Calculated properties

transition-state theory on HSE06-D3(BJ)//r²SCAN+rVV10 gives the reaction [C2H2N3]* + Mo(CO)6 → [C2H2N3]Mo(CO)5* + CO at a full inhibitor layer of 1,2,4-triazole (bound by triazole + OH* → C2H2N3* + H2O; 3.4 per nm²), less one molecule per cell, on amorphous SiO2 with 4.1×10¹⁴ OH/cm² (supercell area 1.45 nm², p_gas = 10 Pa) (remark: not checked against measurements; from a constrained structure, not a true saddle; one patch of a glass that a learned potential made; the slab has a lower form; with estimated vibrations) an Arrhenius activation energy at 250 °C, relative to the adsorbed state of 1.45 eV, a log10 k_fwd (k_fwd in s⁻¹, adsorbed reactant) at 250 °C of -1.9, a log10(k_−1/s⁻¹) for the reverse step at 250 °C of 3.2 and a log10 of the probability of reaction per gas-surface collision at 250 °C of -12.4.